Simulation summary

crystal; space group; case; functional; remark; result
rhombohedral Na₂PbMnCl₆; R3; Se on the Cl site (site 1 of 2), substitution level 1/24; DFT-PBEsol; -; "net spin moment of the cell 19 μB; largest spin moment on one atom 4.413 μB"
MnZn3Te4; P-42m; P substituting for Te, 1 in 16; DFT-PBEsol; doubtful; "net spin moment of the cell 0.335 μB; largest spin moment on one atom 4.135 μB"
trigonal RbCdIrCl₆; P312; neutral F interstitial, 27-atom supercell; N12; -; "net spin moment of the cell 1 μB; largest spin moment on one atom 0.260 μB"
PbMn₂Br₆; -; Cl on the Br site (next to 3 Mn) in a sheet, substitution level 1/18; DFT-PBEsol; -; "net spin moment of the cell 30 μB; largest spin moment on one atom 4.486 μB"
alpha-PbO2-type tin dioxide; Pbcn; Au on the Sn site, substitution level 1/8; DFT-r2SCAN; -; "net spin moment of the cell 1 μB; largest spin moment on one atom 0.400 μB"
TlMo2O2Cl7; P-1; Sb substituting for Mo (5-fold site), 1 in 8; DFT-PBEsol; -; net spin moment of the cell 7 μB
2H-tantalum diselenide; -; Fe on the Ta site, substitution level 1/8; HSEsol; -; "net spin moment of the cell 4.638 μB; largest spin moment on one atom 2.800 μB"
AlSeI; C2/m; S substituting for I, 1 in 12; rVV10; doubtful; "net spin moment of the cell 0.282 μB; largest spin moment on one atom 0.050 μB"
orthorhombic copper zinc silicon selenide; Pmn2₁; Bi on the Se site (site 3 of 3), substitution level 1/16; DFT-r2SCAN; -; "net spin moment of the cell 1 μB; largest spin moment on one atom 0.182 μB"
cubic Zr₃SnO₈; P4̄3m; Bi on the Sn site, substitution level 1/4; DFT (LDA); -; "net spin moment of the cell 1 μB; largest spin moment on one atom 0.253 μB"
monoclinic Ca₂FeSbO₆; P2₁/c; neutral Fe vacancy defect, 40-atom supercell; DFT-PBEsol; "not the ground state; doubtful: the moment doesn't fit the electron count, so bands are partly filled on this k-mesh"; "net spin moment of the cell 11.7 μB; largest spin moment on one atom 3.775 μB"
monoclinic La₃SbO₃; C2/m; Ge on the Sb site, dopant: Ge, 16.7%; LC-ωPBE; doubtful: a missing or small moment may come from starting with too little spin, or none; "net spin moment of the cell 0.000 μB; largest spin moment on one atom 0.000 μB"
trigonal InAl₃B₂P₆; P3m1; Si on the Al site (site 1 of 3), substitution level 1/9; SCAN; doubtful; "net spin moment of the cell 0.250 μB; largest spin moment on one atom 0.019 μB"
trigonal W₂CrS₄Se₂; P3m1; neutral native Cr interstitial, 36-atom supercell; DFT (LDA); doubtful: the moment doesn't fit the electron count, so bands are partly filled on this k-mesh; "net spin moment of the cell 5.125 μB; largest spin moment on one atom 3.737 μB"
keatite (silica); -; B on the Si site (site 1 of 2), substitution level 1/12; DFT-r2SCAN; -; "net spin moment of the cell 1 μB; largest spin moment on one atom 0.360 μB"
H2CuFe2As2O10; P-1; P substituting for As, 1 in 4; WC; "not the ground state; doubtful"; "net spin moment of the cell 18 μB; largest spin moment on one atom 4.037 μB"
tetragonal MgVO₂; I4₁/amd; Sr on the Mg site, substitution level 1/8; PBEsol+U; -; "net spin moment of the cell 0.000 μB; largest spin moment on one atom 2.677 μB"
orthorhombic lanthanum vanadite; Pnma; P on the O site (5-fold site), substitution level 1/24; CAM-B3LYP; not the ground state; "net spin moment of the cell 15 μB; largest spin moment on one atom 1.640 μB"
Ba6Ni5O15; R32; Lu substituting for Ba (8-fold site), 1 in 6; MS1; -; "net spin moment of the cell 5 μB; largest spin moment on one atom 1.904 μB"
RbLiCrO4; P63; Zn substituting for Li, 1 in 6; DFT (LDA); -; "net spin moment of the cell 1 μB; largest spin moment on one atom 0.224 μB"
orthorhombic MnAu₁₄Ge; Amm2; neutral Au vacancy defect (site 5 of 7), 32-atom supercell; DFT-HSE06; doubtful; net spin moment of the cell 8.879 μB
monoclinic In₂GaP₂As; Cm; neutral In vacancy defect (site 1 of 4), 36-atom supercell; DFT-r2SCAN; doubtful: the moment doesn't fit the electron count, so bands are partly filled on this k-mesh; "net spin moment of the cell 2.497 μB; largest spin moment on one atom 0.435 μB"
Ni2AlO4; I41/amd; neutral B interstitial, 28-atom cell; HISS; -; "net spin moment of the cell 15 μB; largest spin moment on one atom 1.731 μB"
tetragonal Mg₂CdZnTe₄; I4̄2m; Sb on the Cd site, substitution level 1/4; optB86b-vdW; doubtful; "net spin moment of the cell 0.241 μB; largest spin moment on one atom 0.058 μB"
trigonal Ga₄Al₂P₃Sb₃; P3m1; neutral Ga vacancy defect (site 2 of 4), 36-atom supercell; AM05; doubtful; "net spin moment of the cell 0.412 μB; largest spin moment on one atom 0.097 μB"
trigonal Al₆P₃AsSb₂; P3m1; Hg on the Al site (site 4 of 6), substitution level 1/18; PBEsol+D3(BJ); doubtful; "net spin moment of the cell 0.350 μB; largest spin moment on one atom 0.033 μB"
thortveitite (scandium disilicate); C2/m; Zn on the Si site, substitution level 1/8; r²SCAN+rVV10; -; "net spin moment of the cell 2 μB; largest spin moment on one atom 0.749 μB"
orthorhombic Mg₂CdHgTe₄; Amm2; neutral Mg vacancy defect, 32-atom supercell; DFT-PBEsol; doubtful: the moment doesn't fit the electron count, so bands are partly filled on this k-mesh; "net spin moment of the cell 0.654 μB; largest spin moment on one atom 0.087 μB"
rhombohedral Na₂AgTlF₆; R3; Pb on the Tl site, substitution level 1/4; DFT-r2SCAN; -; "net spin moment of the cell 1 μB; largest spin moment on one atom 0.206 μB"
trigonal BaOsTeO₆; P312; neutral native Ba interstitial, 27-atom supercell; MVS; -; "net spin moment of the cell 4 μB; largest spin moment on one atom 1.487 μB"
chalcopyrite AgGaS2; I-42d; Ru substituting for Ga, 1 in 10; DFT-r2SCAN; -; "net spin moment of the cell 1 μB; largest spin moment on one atom 0.610 μB"
Ba3Sn2O7; I4/mmm; Fe substituting for Sn, 1 in 4; r²SCAN-L; -; "net spin moment of the cell 4 μB; largest spin moment on one atom 3.188 μB"